{"compound": "sigma-Ni2P2O7", "space_group": "P21/c", "system": "(010) surface, 9.8 Å film", "method": "BEEF-vdW", "remark": "not the ground state; doubtful: it includes the strain energy of another functional's geometry", "surface formation energy [J m-2]": 0.49}
{"compound": "ZnO", "space_group": "I4cm", "system": "(110) surface, 9.0 Å film", "method": "PBEsol", "surface formation energy [J m-2]": 0.98}
{"compound": "CrTi2ZrN4", "space_group": "R3m", "system": "(11-20) surface, 7.6 Å film", "method": "SevenNet-0 (machine-learned potential)", "surface formation energy [J m-2]": 1.77}
{"compound": "RhRu4Sc5", "space_group": "P4/mmm", "system": "(110) facet, 9.0 Å film", "method": "r2SCAN", "surface formation energy [J m-2]": 2.02}
{"compound": "Tl2MgSiSe4", "space_group": "I-42m", "system": "(100) facet, 7.9 Å film", "method": "PET-MAD-S 1.6 (machine-learned potential)", "surface formation energy [J m-2]": 0.20}
{"compound": "SnAuSb2", "space_group": "I-42d", "system": "(110) facet, 9.0 Å film", "method": "PET-MAD-S 1.6 (machine-learned potential)", "surface formation energy [J m-2]": 0.43}
{"compound": "Y4TaN5", "space_group": "I4", "system": "(110) surface, 10.5 Å film", "method": "PET-OMat-S (machine-learned potential)", "surface formation energy [J m-2]": 1.41}
{"compound": "Ta4W5", "space_group": "P-3m1", "system": "(10-10) surface, 15.7 Å film", "method": "BLYP", "remark": "doubtful: it includes the strain energy of another functional's geometry", "surface formation energy [J m-2]": 2.74}